First-principles data

Calculations on the reaction O-H* + Ru(tmm)(CO)3 → O-Ru(CO)3(tmm·H)* (Ru(tmm)(CO)3 = tricarbonyl(trimethylenemethane)ruthenium) on amorphous MoO$_{3}$ with an OH density of 4.1 nm⁻², as a model of native Mo oxide (1.46 nm² cell) with ωB97M-V//r2SCAN+rVV10 (remark: r2SCAN+rVV10 missed its lab check on barriers; one patch of a glass that a learned potential made) yield a ΔE‡ relative to the separated reactants of 0.07 eV. Calculations on the reaction HfCp(NMe2)3 → Hf(C5H5)(NMe2)2* + NMe2* (HfCp(NMe2)3 = (cyclopentadienyl)tris(dimethylamido)hafnium) at a full inhibitor layer of ethanethiol (bound by EtSH → C2H5S* + ½ H2; 6.1 per nm²) on clean W(110) surface (1.48 nm² cell) with rev-vdW-DF2//r2SCAN+rVV10 (remark: not checked against measurements; from a constrained structure, not a true saddle) yield a ΔE‡ relative to the separated reactants of 5.38 eV, an activation barrier from the adsorbed state of 5.71 eV and a ΔE$_{TS}$ = E$_{TS}$(with inhibitor) − E$_{TS}$(without inhibitor), best site on each surface of 7.76 eV. Calculations on the reaction HfCl4 → HfCl3* + Cl* at a full inhibitor layer of acetylacetone (enol) (bound by Hacac → C5H7O2* + ½ H2; 2.7 per nm²) on clean Cu(111) surface (1.48 nm² cell) with r2SCAN+rVV10 (remark: not checked against measurements; the inhibitors move aside, over an unknown barrier) yield a ΔE‡ relative to the separated reactants of -1.98 eV, an activation barrier from the adsorbed state of 0.17 eV, a ΔE$_{TS}$ = E$_{TS}$(with inhibitor) − E$_{TS}$(without inhibitor), best site on each surface of -0.87 eV and a ΔE$_{r}$ for forming the adsorbed products from the non-interacting reactants of -2.76 eV. Calculations on the reaction O-H* + AlMe3 → O-AlMe2* + CH4 (AlMe3 = trimethylaluminium) at a full inhibitor layer of bis(dimethylamino)dimethylsilane (bound by SiMe2(NMe2)2 + H* → SiC4H12N* + C2H7N; 1.8 per nm²), less one molecule per cell, on a-Al$_{2}$O$_{3}$ (7.2 OH/nm²) (1.11 nm² cell) with HSE06-D3(BJ)//r2SCAN+rVV10 (remark: not checked against measurements; one patch of a glass that a learned potential made; the slab has a lower form) yield a ΔE‡ relative to the separated reactants of -1.01 eV, an activation barrier from the adsorbed state of 0.83 eV, a ΔE$_{TS}$ = E$_{TS}$(with inhibitor) − E$_{TS}$(without inhibitor), best site on each surface of 0.43 eV, a ΔE$_{r}$ for forming the adsorbed products from the non-interacting reactants of -3.06 eV and a reaction energy to the fully separated products, referenced to the separated reactants of -2.77 eV. With r2SCAN+rVV10, we obtain for the reaction [C11H19O2]* + HfCp(NMe2)3 → NMe2* + [C11H19O2]Hf(C5H5)(NMe2)2 (HfCp(NMe2)3 = (cyclopentadienyl)tris(dimethylamido)hafnium) at a full inhibitor layer of 2,2,6,6-tetramethyl-3,5-heptanedione (enol) (bound by Hthd + NH2* → C11H19O2* + NH3; 1.7 per nm²), less one molecule per cell, on a-Si$_{3}$N$_{4}$ surface bearing 4.3 NH$_{2}$ groups and 4.3 NH groups per nm² (1.16 nm² cell) (remark: not checked against measurements; from a constrained structure, not a true saddle; its edge-sharing tetrahedra may be unusually reactive; one patch of a glass that a learned potential made; the reference layer relaxed to a lower form; the slab has a lower form) a ΔE‡ relative to the separated reactants of 4.45 eV and an activation barrier from the adsorbed state of 5.38 eV. Calculations on the reaction Ru(CO)3(tmm·H)* + H2 → RuH(CO)3(tmm·H)* + H* (with that H on an atom that held the fragment) on methylated amorphous SiO2 (a model of SiOCH), with 2.8 Si-CH3 and 1.4 OH per nm², carrying the product of O-H* + Ru(tmm)(CO)3 → O-Ru(CO)3(tmm·H)* (1.45 nm² cell) with HSE06-D3(BJ)//r2SCAN+rVV10 (remark: not checked against measurements; one patch of a glass that a learned potential made; the precursor's own reaction is doubtful; the reference surface relaxed to a lower form; the slab may have a lower form; the surface rearranged as it relaxed) yield a ΔE‡ relative to the separated reactants of 1.16 eV and a ΔE$_{r}$ for forming the adsorbed products from the non-interacting reactants of 0.07 eV. Calculations on the reaction [C2H3O2]* + MoO2Cl2 → Cl* + [C2H3O2]MoO2Cl* at a full inhibitor layer of acetic acid (bound by AcOH → C2H3O2* + ½ H2; 7.6 per nm²) on clean Ru(0001) surface (1.57 nm² cell) with optB88-vdW//r2SCAN+rVV10 (remark: not checked against measurements; a lower path may exist; an unconfirmed saddle) yield a ΔE‡ relative to the separated reactants of 0.93 eV. With optB88-vdW//r2SCAN+rVV10, we obtain for the reaction Mo(PhEt)2 → Mo(PhEt)* + PhEt* (Mo(PhEt)2 = bis(ethylbenzene)molybdenum) at a full inhibitor layer of acetylacetone (enol) (bound by Hacac → C5H7O2* + ½ H2; 3.3 per nm²), less one molecule per cell, on clean Mo(110) surface (1.54 nm² cell) (remark: not checked against measurements; from a constrained structure, not a true saddle; the top may be a constrained point on the way into the layer) a ΔE‡ relative to the separated reactants of 2.08 eV and a ΔE$_{TS}$ = E$_{TS}$(with inhibitor) − E$_{TS}$(without inhibitor), best site on each surface of 5.01 eV. Calculations on the reaction Si-H + H2 → Si-H + H2 of one molecule with one Si-H bond in hydrogenated silicon nitride glass (SiN:H, H atomic fraction 20%) represented by Si$_{44}$N$_{62}$H$_{26}$ (at one 1.47 Å bond picked as typical, with the attacked Si bonded to 1 H and 3 N, and the leaving H to 1 Si) with r2SCAN+rVV10 (remark: barely checked against measurements; the glass is a bond-switching model; other bonds change too; probably about 0.2 eV too low, to judge by coupled cluster on molecules) yield a reaction barrier measured from the free molecule and the empty glass of 2.62 eV and an activation energy relative to the molecule's lowest-energy state next to the bond of 2.66 eV. With PBE0-D3(BJ) on r2SCAN+rVV10 geometries, we obtain for the reaction Si-CH3 + H2 → Si-H + CH4 of one molecule with one Si-CH3 bond in hydrogenated amorphous silicon carbonitride (SiCN:H) with 39% H (modelled as Si36N22C28H54) (lowest found in a search over such bonds) (remark: barely checked against measurements; the glass is a bond-switching model; probably about 0.2 eV too low, to judge by coupled cluster on molecules) a reaction barrier measured from the free molecule and the empty glass of 2.56 eV. With r2SCAN+rVV10, we obtain for the etch step *Al + *OH + HF(g) → *Al-F + H2O(g) (HF turning OH into H2O) on AlN (0001) face bearing H$_{2}$O on one in four first-layer Al atoms and OH on all the others (1.00 nm² cell) (remark: not checked against measurements; the polar slab has an unscreened field; the surface is metastable, as it has a lower form) a saddle-point energy relative to the separated reactants of -0.30 eV and a reverse barrier from the adsorbed products of 0.58 eV. With rev-vdW-DF2//r2SCAN+rVV10, we obtain for the reaction [C6H6N]* + HfCl4 → Cl* + [C6H6N]HfCl3 at a full inhibitor layer of aniline (bound by aniline + OH* → C6H6N* + H2O; 4.2 per nm²), less one molecule per cell, on a-HfO$_{2}$ (6.7 OH/nm²) (1.19 nm² cell) (remark: not checked against measurements; from a constrained structure, not a true saddle; one patch of a glass that a learned potential made; the products lie above the transition state) a ΔE‡ relative to the separated reactants of 0.01 eV. With rev-vdW-DF2//r2SCAN+rVV10, we obtain for the reaction O-H* + HfCl4 → O-HfCl3* + HCl at a full inhibitor layer of 3-hexyne (bound by hexyne + H* → C6H11*; 2.7 per nm²) on amorphous TiO2 with 4.1 OH per nm² (1.46 nm² cell) (remark: not checked against measurements; a higher saddle may lie on the way; an unconfirmed saddle; one patch of a glass that a learned potential made) a ΔE‡ relative to the separated reactants of -0.77 eV, an activation barrier from the adsorbed state of 0.81 eV and a ΔE$_{TS}$ = E$_{TS}$(with inhibitor) − E$_{TS}$(without inhibitor), best site on each surface of 0.41 eV. With r2SCAN+rVV10, we obtain for the reaction O-H* + MoCl5 → O-MoCl4* + HCl at a full inhibitor layer of (dimethylamino)trimethylsilane (bound by SiMe3(NMe2) + H* → SiC3H9* + C2H7N; 3.0 per nm²) on hydroxylated monoclinic ZrO$_{2}$($\bar{1}$11) with 4.5 bridging OH nm⁻² (1.33 nm² cell) (remark: not checked against measurements; from a constrained structure, not a true saddle) a ΔE‡ relative to the separated reactants of 1.91 eV, an activation barrier from the adsorbed state of 2.33 eV and a ΔE$_{TS}$ = E$_{TS}$(with inhibitor) − E$_{TS}$(without inhibitor), best site on each surface of 4.00 eV. With PBE0-D3(BJ) on r2SCAN+rVV10 geometries, we obtain for the reaction Si-O + HCl → Si-Cl + H-O of one molecule with one Si-O bond in methylated silica glass (SiCOH) with three Si atoms for every two methyl groups (simulation cell Si$_{27}$C$_{18}$O$_{45}$H$_{54}$) (at one 1.62 Å bond picked as typical, with the attacked Si bonded to 4 O, and the leaving O to 2 Si at an angle of 145° to the bond) (remark: barely checked against measurements; the glass is a bond-switching model; probably about 0.2 eV too low, to judge by coupled cluster on molecules) a reaction barrier measured from the free molecule and the empty glass of 1.31 eV and an activation energy relative to the molecule's lowest-energy state next to the bond of 1.67 eV. With r2SCAN+rVV10, we obtain for the reaction Si-C + H2 → Si-H + H-C of one molecule with one Si-C bond in Si$_{32}$C$_{16}$O$_{48}$H$_{32}$ model of organosilicate glass (SiCOH) in which one bridge in four is CH$_{2}$ (at one 1.88 Å bond picked as typical, with the attacked Si bonded to 2 O and 2 C, and the leaving C to 2 H and 2 Si at angles of 107°, 108° and 118° to the bond) (remark: barely checked against measurements; the glass is a bond-switching model; other bonds change too; probably about 0.2 eV too low, to judge by coupled cluster on molecules) a reaction barrier measured from the free molecule and the empty glass of 2.92 eV and an activation energy relative to the molecule's lowest-energy state next to the bond of 3.03 eV. With rev-vdW-DF2 on r2SCAN+rVV10 geometries, we obtain for the reaction Si-O + HF → Si-F + H-O of one molecule with one Si-O bond in MgSiO$_{3}$ (amorphous) (at one 1.59 Å bond picked for a low transition state, with the attacked Si bonded to 4 O, and the leaving O to 1 Si and 2 Mg at angles of 90° and 135° to the bond) (remark: barely checked against measurements; a learned potential made the glass; other bonds change too; probably about 0.2 eV too low, to judge by coupled cluster on molecules; the search is unsure in glasses with a metal; the highest of 2 saddles; the attacked bond doesn't fully break; counted from a lower form of the glass) a reaction barrier measured from the free molecule and the empty glass of -0.17 eV. With rev-vdW-DF2 on r2SCAN+rVV10 geometries, we obtain for the reaction Si-O + H2 → Si-H + H-O of one molecule with one Si-O bond in a-SiO$_{2}$ (1 OH per 6 Si, Si$_{36}$O$_{75}$H$_{6}$ supercell) (at one 1.61 Å bond picked as typical, with the attacked Si bonded to 4 O, and the leaving O to 2 Si at an angle of 134° to the bond) (remark: barely checked against measurements; the glass is a bond-switching model; probably about 0.2 eV too low, to judge by coupled cluster on molecules) a reaction barrier measured from the free molecule and the empty glass of 2.41 eV and an activation energy relative to the molecule's lowest-energy state next to the bond of 2.55 eV. Calculations on the reaction RuCp2 → C10H9Ru* + H* (by C-H scission, on the surface's metal atoms; RuCp2 = bis(cyclopentadienyl)ruthenium) at a full inhibitor layer of aniline (bound by aniline → C6H6N* + ½ H2; 4.5 per nm²) on bare TiN(100) (1.78 nm² cell) with r2SCAN+rVV10 (remark: not checked against measurements; from a constrained structure, not a true saddle) yield a ΔE‡ relative to the separated reactants of 3.29 eV and a ΔE$_{TS}$ = E$_{TS}$(with inhibitor) − E$_{TS}$(without inhibitor), best site on each surface of 2.55 eV.